At the TM level, AgKSe in No. 129 shows a theoretical smallest valence-to-conduction band gap at the same k-point of 0.548 eV. According to HSE06, a substitutional Sb impurity at the Ga site in rock-salt GaTe (1 in 16) has a density of states within about 0.4 eV of the Fermi energy of 0.355 states/eV per atom. At the r²SCAN level, a substitutional Bi impurity at the Cu site in CuMg₄O₅ in No. 139 (1 in 5) shows a density of states within about 0.4 eV of the Fermi energy of 0.093 states/eV per atom, a near-E_F spin polarization of -69.40 %, a total spin moment per cell of 3 Bohr magnetons and a highest spin magnetic moment among all atomic sites of 0.511 Bohr magnetons. According to PET-MAD-S 1.6 (machine-learned potential), BiPd₄Pt in No. 12 has a formation energy of -0.18 eV atom⁻¹. According to r2SCAN+D3(BJ)-ATM, a neutral C-on-N antisite (next to 2 Nb and 4 Ti) in Nb₂Ti₂CN₃ in No. 123 (32-atom cell, from the pure elements) has an E_f of 1.23 eV. At the HSE06 level, the (101) surface plane of InRh₃Mg₂ in No. 123 (11.9 Å film) shows a density of states within about 0.2 eV of the Fermi energy of 0.342 states/eV per atom. According to r²SCAN, GaZn₂Ir₄Ti in No. 123 has a unit cell dimension a of 4.268 Å and a lattice parameter c of 6.070 Å. At the GGA-PBEsol level, a (100)-oriented film of NiCo₂W (about 9 Å thick ({110} on the underlying tetragonal axes), with Pt for the outermost Co) shows a density of states within about 0.2 eV of the Fermi energy of 1.129 states/eV per atom. At the r²SCAN level, NiCoRh₄Mo₂ in No. 46 shows a net magnetic moment μ of 0.21 μ_B/atom. At the r²SCAN level, ZnYIn in No. 189 shows a crystal density of 6.714 g cm⁻³, a mean nearest-neighbor separation of 2.852 Å, a unit cell dimension a of 7.247 Å, a lattice parameter c of 4.390 Å and an In–neighbour distance averaged over the 12 closest atoms of 3.151 Å. At the LDA level, a neutral Ga interstitial in GaZnPd₂Sr in No. 119 (25-atom cell) shows a density of states within about 0.4 eV of the Fermi energy of 0.439 states/eV per atom. At the GGA-PBEsol level, Cd substituting for Tl in Tl2TeCl2Br4 in C2/m (1 in 8) shows a substitution energy of 1.18 eV. According to GGA-PBEsol, Sr₂SO₅ in No. 5 has an atomic volume of 15.2 A^3/atom. According to r²SCAN, Nb₃Ta₄ZrN₈ in No. 156 has a unit cell dimension a of 2.980 Å and a lattice parameter c of 22.41 Å. At the BEEF-vdW level, GaCuHf₄ in No. 124 shows a density of states within about 0.4 eV of the Fermi energy of 1.138 states/eV per atom. At the r²SCAN level, Ga5SiP2As3Sb in P1 (close pair) shows a pair association energy (negative favors association) of -0.092 eV. According to PET-OMat-S (machine-learned potential), LaNi4Si2 in I4/mcm has a minimum optical phonon frequency ω_min at the Γ point (imaginary modes negative) of -55.66 cm^-1. According to r2SCAN+rVV10, a substitutional Ta impurity at the vanadium site in V₂Sr₂O₇ in No. 12 (1 in 6) has a substitution energy of -0.88 eV. According to HSE06, the (100) surface plane of ordered CuIn₀.₅Al₀.₅Se₂ in No. 121 (5.7 Å film) has an E_vac − E_VBM of 5.48 eV. At the r²SCAN level, Sn₃InNi₂ in No. 224 (remark: doubtful) shows an E_mix (ref. NiSn₂ and NiIn₂, both Fm3̄m) of -33.45 meV/atom. According to GGA-PBEsol, SrAs2Se2S2 in P1 has a m_e* of 0.27 m_e. According to vdW-DF2, GaMn₂Cr in No. 123 (remark: doubtful: it includes the strain energy of another functional's geometry) has a formation energy of 0.14 eV atom⁻¹. At the r²SCAN level, Co in No. 166 shows a net magnetic moment μ of 1.83 μ_B/atom. Measurements on Co (P63/mmc) find a saturation moment per atom of 1.751 μB. At the GGA-PBEsol level, ZnCdTe2 in R3m shows a theoretical maximum gap around the Fermi energy of 0.745 eV and a theoretical energy gap between occupied and unoccupied states of 0.745 eV.